Calculated properties

DFT (PBEsol) run on K₂MnF₄ [Fmmm] finished: density = 3.038 g cm⁻³, nearest-neighbor distance averaged over all atoms = 2.225 Å, unit cell dimension a = 5.905 Å, unit-cell parameter b = 5.906 Å, c-axis lattice parameter = 13.11 Å, mean bond length between the K site and its 9 nearest neighbours = 2.854 Å; vs observed: K2MnF4 (K2NiF4 type, I4/mmm): density 3 g/cm³ (pycnometry)